Calculated properties

Ba2TiOF6 [Cc, no. 9] (under uniaxial strain of +3% in the [010] direction, other dimensions fixed) was studied in PET-OMat-S (machine-learned potential), where its strain-induced change in total energy equals 3.494 meV/atom and its uniaxial stress σ (positive in tension) equals 2.221 GPa.
Ag3AsO3 [R3c, no. 161] (+2% equibiaxial strain in (0001)) was studied in SevenNet-0 (machine-learned potential), where its strain-induced change in total energy equals 2.729 meV/atom and its mean in-plane stress (negative in compression) equals 1.455 GPa.
ordered Hg0.5Zn0.5Se [P3m1, no. 156] (under uniaxial strain of +2.4% in the [1-100] direction, other dimensions fixed) was studied in PET-OMat-S (machine-learned potential), where its strain-induced change in total energy equals 3.377 meV/atom and its uniaxial stress σ (positive in tension) equals 1.618 GPa.
A sheet of HfTiS2Se2 (+0.8% biaxial strain in its plane) was studied in r2SCAN meta-GGA, where its strain-induced change in total energy equals 1.436 meV/atom and its avg. in-plane σ2D (tension > 0) equals 0.752 N/m.
the strontium titanium oxide SrTiO3 [Amm2, no. 38] (+1.6% [100] uniaxial strain) was studied in rigid-ion Morse (force field) (remark: doubtful), where its strain-induced change in total energy equals 1.584 meV/atom and its uniaxial stress σ (positive in tension) equals 2.550 GPa.
intermetallic Rh3Co7 [P3m1, no. 156] (+2% equibiaxial strain in (0001)) was studied in DFT (PBEsol) (remark: doubtful), where its strain-induced change in total energy equals 14.07 meV/atom.
Within DFT (PBEsol), ordered CsSn0.5Ge0.5Br3 [P4/m, no. 83] (+2.4% equibiaxial strain in (100)) is found to have a strain-induced change in total energy of 4.685 meV/atom and a mean in-plane stress (negative in compression) of 0.881 GPa.
Within r2SCAN meta-GGA, Sn2GeSe3 [P-3m1] (+3% shear strain between [11-20] and [0001]) is found to have a strain-induced change in total energy of 3.782 meV/atom and a tangential stress of 1.589 GPa.
LiBO2 [P21/c, no. 14] (under uniaxial strain of -2.25% in the [001] direction, other dimensions fixed) was studied in DFT (PBEsol), where its strain-induced change in total energy equals 1.349 meV/atom and its uniaxial stress σ (positive in tension) equals -1.483 GPa.
the rubidium cadmium antimonide RbCdSb [P4/nmm, no. 129] (+2.4% equibiaxial strain in (001)) was studied in r2SCAN meta-GGA (remark: doubtful), where its strain-induced change in total energy equals 5.092 meV/atom.
Within PET-MAD-S 1.6 (machine-learned potential), Ba2TiSi2O8 [P4bm] (-1.5% biaxial strain in the (100) plane) is found to have a strain-induced change in total energy of 2.886 meV/atom and a mean in-plane stress (negative in compression) of -2.138 GPa.
intermetallic Fe3CoNi8 [P2/m, no. 10] (+1.5% [001] uniaxial strain) was studied in MACE-MPA-0 (machine-learned potential), where its strain-induced change in total energy equals 1.748 meV/atom and its uniaxial stress σ (positive in tension) equals 3.300 GPa.